Within rev-vdW-DF2, an ordered monolayer of the phosphonic acid C6H7O3P (R-PO(OH)2 → RPO3* + H2, R = phenyl) on bare Cu(111) (3.64 molecules per nm², 1 per cell) (remark: this kind of calculation missed its lab check; such tilts were far too large) is found to have a tail tilt angle θ from the surface normal of 24 °.
Within rev-vdW-DF2, an ordered monolayer of the phosphonic acid C4H11O3P (R-PO(OH)2 → RPO3* + H2, R = butyl) on clean Co(0001) (3.17 molecules per nm², 1 per cell) (remark: this kind of calculation missed its lab check; such tilts were far too large) is found to have a tail tilt angle θ from the surface normal of 81 °.
Within rev-vdW-DF2, an ordered monolayer of the amine C10H6F17N (R-NH2 → RNH2*, R = 1H,1H,2H,2H-perfluorodecyl) on clean W(110) (3.54 molecules per nm², 1 per cell) (remark: this kind of calculation missed its lab check; such tilts were far too large) is found to have a tail tilt angle θ from the surface normal of 26 °.
Within rev-vdW-DF2, an ordered monolayer of the carboxylic acid C12H24O2 (R-COOH → RCOO* + ½ H2, R = undecyl) on bare Mo(110) (4.77 molecules per nm², 1 per cell) (remark: this kind of calculation missed its lab check; such tilts were far too large; a carboxylate has bent over, and binds through its carbon too) is found to have a tail tilt angle θ from the surface normal of 35 °.